First-principles data

[r²SCAN] MgIn₂Se₄ (I4̄2m, #121): crystallographic density D_x = 4.711 g cm⁻³, nearest-neighbor distance averaged over all atoms = 2.589 angstrom, a = 5.816 angstrom, unit cell dimension c = 11.88 angstrom, mean bond length between the In site and its 4 nearest neighbours = 2.608 angstrom
[r2SCAN+SOC] Mo₂Cu₃Ag₃ (Amm2, #38): ΔE_f = 0.6 eV atom⁻¹
[MACE-MPA-0 (machine-learned potential)] BaAuSiGe₂ (I4mm, #107): ΔE_f = -0.4 eV atom⁻¹
[PBEsol] ordered TlCd₀.₅Zn₀.₅F₃ (P4/mmm, #123), -1.2% isotropic strain within the (001) plane (remark: doubtful: two programs disagree under PBEsol): lowest optical phonon frequency at Γ (imaginary shown as negative) = -54.22 cm^-1